Computed values

Compound	Symmetry	Case	Method	Result
(100) LaNi2SnSi surface	I4mm, No. 107	film thickness 6.4 Å	PBE	average nearest-neighbor distance ⟨dNN⟩ 2.441 Å; geometric slab thickness excluding atomic radii 5.054 Å; minimum interatomic distance 2.193 Å
(11-20) MoWN2 surface	P-6m2, No. 187	film thickness 4.3 Å	r2SCAN	average nearest-neighbor distance ⟨dNN⟩ 2.080 Å; geometric slab thickness excluding atomic radii 2.707 Å; minimum interatomic distance 2.045 Å
HfTiO4	C2/m	(100) surface, 15.4 Å film	PBE	average nearest-neighbor distance ⟨dNN⟩ 1.955 Å; geometric slab thickness excluding atomic radii 13.70 Å; minimum interatomic distance 1.884 Å
(11-20) KMgAs surface	P6_3mc, No. 186	film thickness 4.5 Å	PBEsol	average nearest-neighbor distance ⟨dNN⟩ 2.697 Å; geometric slab thickness excluding atomic radii 4.814 Å; minimum interatomic distance 2.476 Å
(110) LiF surface	Fm-3m, No. 225	film thickness 4.3 Å	r2SCAN	average nearest-neighbor distance ⟨dNN⟩ 1.939 Å; geometric slab thickness excluding atomic radii 2.748 Å; minimum interatomic distance 1.908 Å
ZrTe2	P-3m1, No. 164	free-standing 2D crystal, 1 monolayer	PBE+D3(BJ)	average nearest-neighbor distance ⟨dNN⟩ 2.892 Å; vertical distance between the top and bottom atoms 3.650 Å; lattice constant a 3.886 Å
Zr2Ni2In	P4/mbm	(100) surface, 3.6 Å film	PBE	average nearest-neighbor distance ⟨dNN⟩ 2.564 Å; geometric slab thickness excluding atomic radii 1.973 Å; minimum interatomic distance 2.514 Å
(11-20) Ga3PAs2 surface	P3m1, No. 156	film thickness 5.9 Å	PBEsol	average nearest-neighbor distance ⟨dNN⟩ 2.391 Å; geometric slab thickness excluding atomic radii 4.508 Å; minimum interatomic distance 2.323 Å
AuCuSn2	-	(10-10) slab, around 8 angstroms thick, outermost tin swapped out for indium	PBE	average nearest-neighbor distance ⟨dNN⟩ 2.679 Å; vertical distance between the top and bottom atoms 5.738 Å; dNN between a substituted site and the rest of the film 2.690 Å
Ga4AlP5	R3m	(11-20) surface, 5.8 Å film	PBEsol	average nearest-neighbor distance ⟨dNN⟩ 2.337 Å; geometric slab thickness excluding atomic radii 4.271 Å; minimum interatomic distance 2.317 Å
ScGaN2	Pmmn	(010) surface, 9.0 Å film	PBE	average nearest-neighbor distance ⟨dNN⟩ 2.152 Å; geometric slab thickness excluding atomic radii 6.690 Å; minimum interatomic distance 2.122 Å
HfTiS4	P2/m	sheet, 1 layer	r2SCAN+D3(BJ)	average nearest-neighbor distance ⟨dNN⟩ 2.456 Å; vertical distance between the top and bottom atoms 2.874 Å; lattice constant a 3.527 Å; b-axis length 6.101 Å
(001) SbTe2I surface	Pmma, No. 51	film thickness 17.0 Å	PBEsol	average nearest-neighbor distance ⟨dNN⟩ 2.897 Å; geometric slab thickness excluding atomic radii 15.22 Å; minimum interatomic distance 2.737 Å
(100) CoAgIr surface	Imm2, No. 44	film thickness 4.0 Å	PBEsol	average nearest-neighbor distance ⟨dNN⟩ 2.484 Å; geometric slab thickness excluding atomic radii 2.957 Å; minimum interatomic distance 2.266 Å
(11-20) GaAlNAs surface	P3m1, No. 156	film thickness 5.3 Å	PBEsol	average nearest-neighbor distance ⟨dNN⟩ 2.004 Å; geometric slab thickness excluding atomic radii 4.538 Å; minimum interatomic distance 1.810 Å
(111) La3Mg surface	Pm-3m, No. 221	film thickness 5.8 Å	PBEsol	average nearest-neighbor distance ⟨dNN⟩ 3.333 Å; geometric slab thickness excluding atomic radii 2.789 Å; minimum interatomic distance 3.333 Å